{"formula": "MoAs", "sg": "I41md", "case": "ε_biax = +1% in the (001) plane, all other strains zero", "xc": "PBE", "calculated E_gap [eV]": 0.0}
{"formula": "Ge3Si", "sg": "P3m1", "case": "-1.5% uniaxial strain along [0001], other dimensions held", "xc": "PBEsol", "remark": "without LO-TO splitting", "highest-frequency Γ mode without LO–TO splitting [cm-1]": 400}
{"formula": "RuPbS4", "sg": "Cmmm", "xc": "PBEsol", "mean atomic volume [Å³ per atom]": 21}
{"formula": "AgIn", "sg": "P4/mmm", "case": "+3.6% biaxial strain in the (001) plane, other dimensions held", "xc": "PW91", "calculated E_gap [eV]": 0.0}
{"formula": "PbGe7", "sg": "P3m1", "case": "uniaxial strain ∥ [1-100]: +1.2%", "xc": "PBE", "mean atomic volume [Å³ per atom]": 26}
{"formula": "AgCrHfS4", "sg": "P2/m", "xc": "PBEsol", "mean atomic volume [Å³ per atom]": 19}
{"formula": "Rb2CaHfSe4", "sg": "C2/m", "case": "uniaxial strain ∥ [100]: +3.6%", "xc": "PBE", "calculated smallest direct gap [eV]": 1.001}
{"formula": "ZnHfP2", "sg": "R3m", "case": "at a pressure of 1 GPa", "xc": "PBE", "remark": "without LO-TO splitting", "highest-frequency Γ mode without LO–TO splitting [cm-1]": 366}